Calculated properties

formula, theory, remark, result
Ta2N(10-10)/hexagonal GaN(10-10) interface, r²SCAN+rVV10 with HSE06 band edges, this method failed a lab check: a barrier's change between two metals on one substrate, n-type barrier height 0.255 eV; p-type barrier height 2.94 eV
TiSi2(010) [Cmcm]/SnF4(001), r²SCAN+rVV10, this method failed a lab check: work of separation, work of separation per unit area 2.15 J/m^2
YPt2(100)/NbGa3(001), r²SCAN+rVV10, -, work of separation per unit area 3.34 J/m^2; smallest cross-interface atomic separation 2.57 Å; work function of YPt2 minus that of NbGa3 -0.213 eV
P42/mnm SnO2(110) on C2/m In2Ge2O7(010), r²SCAN+rVV10, -, work of separation per unit area 1.19 J/m^2; smallest cross-interface atomic separation 2.03 Å; interface dipole potential step ΔV 0.602 eV